| formula | system | functional | spin density integrated over the atom's Voronoi cell [electrons] |
|---|---|---|---|
| Si | complex formed by substitutional aluminum and an interstitial iron atom, charge 0, spin 3/2, about Cs symmetry, nucleus: Si with 4 Si at 2.32 to 2.39 Å and 1 Fe at 2.50 Å, 2.5 Å from the atom with the most spin | r2SCAN on HSE06 geometries | 0.016 |